First-principles data

| compound | symmetry | system | functional | result |
|---|---|---|---|---|
| trigonal MgCdHg2Se4 | No. 156 | ordered, space group P3m1, 40% unlike pairs | r²SCAN | computed bandgap energy 0.36 eV |
| Fe2Pt5Ni3 | C2/m | - | MACE-MPA-0 (machine-learned potential) | lowest ω_opt(Γ) (< 0 if imaginary) 67.44 cm^-1 |
| trigonal K2BaMnV2O8 | No. 164 | (11-20) in-plane biaxial strain of -2% | HSE06 | computed bandgap energy 3.65 eV |
| Cd2ScBiO6 | R3 | - | SevenNet-0 (machine-learned potential) | mean atomic volume 13.5 Å3/atom |
| orthorhombic Rb2CuPo2 | No. 72 | - | r²SCAN | crystal density 5.369 g/cm3; average nearest-neighbor distance ⟨dNN⟩ 3.087 angstrom; cell parameter a 7.617 angstrom; unit-cell parameter b 14.90 angstrom; unit cell dimension c 7.111 angstrom; average nearest-neighbor distance at the 4-coordinate Cu site 2.713 angstrom |
| InGa7Se5S3 | P3m1 | - | PET-MAD-S 1.6+D3(BJ) (machine-learned potential) | lowest ω_opt(Γ) (< 0 if imaginary) 13.84 cm^-1 |
| cubic UNi4Al | No. 216 | - | PBEsol+SOC | DOS near EF (about ±0.2 eV) 1.349 states/eV per atom |
| LaScPtFeZn4 | Amm2 | - | PBEsol | magnetic moment per atom 0.21 μB per atom |
| rhombohedral AuAlS2 | No. 160 | - | HSE06 | ΔEf -0.63 eV per atom |
| orthorhombic Ti2CrCN2 | No. 42 | - | MS-B86bl | magnetic moment per atom 0.00 μB per atom |
| trigonal Na2Nb2Se3O | No. 156 | - | PBEsol+DMFT | largest lasting magnetic moment of any d shell in the paramagnetic regime 0.074 Bohr magnetons; max. d-shell μ_inst 1.683 Bohr magnetons |
| monoclinic C2H3AgClN | No. 11 | under 4.5 GPa | SG4 | reciprocal of the direction-averaged inverse hole effective mass 1.900 m_e |